Calculated properties

Task: estimate the rSCAN result for Pb substituting for Mo (site 1 of 2) in beta-MgMoO4 (space group C2/m) (1 in 4).
Answer: strong-absorption onset (α = 10 μm⁻¹) 4.080 eV, reflectivity at 589 nm 13.31 %, real refractive index (589 nm) 2.145, imaginary part of the refractive index at 589 nm 0.086, real refractive index (193 nm) 1.796 and imaginary part of the refractive index at 193 nm 0.720

Task: estimate the TASK result for SnSSe (space group #26).
Answer: strong-absorption onset (α = 10 μm⁻¹) 2.798 eV, reflectivity at 589 nm 24.19 %, real refractive index (589 nm) 2.935, imaginary part of the refractive index at 589 nm 0.040, real refractive index (193 nm) 2.908 and imaginary part of the refractive index at 193 nm 2.065

Q: What does DSH give for BaSrIn4O8 (space group Pm)?
A: The strong-absorption onset (α = 10 μm⁻¹) is 5.649 eV, the reflectivity at 589 nm is 8.573 %, the real refractive index (589 nm) is 1.828, the imaginary part of the refractive index at 589 nm is 0.000, the real refractive index (193 nm) is 2.160 and the imaginary part of the refractive index at 193 nm is 0.309.

Task: estimate the TASK result for NaSbS2 (space group #12).
Answer: strong-absorption onset (α = 10 μm⁻¹) 2.665 eV, reflectivity at 589 nm 28.27 %, real refractive index (589 nm) 3.270, imaginary part of the refractive index at 589 nm 0.035, real refractive index (193 nm) 1.525 and imaginary part of the refractive index at 193 nm 2.506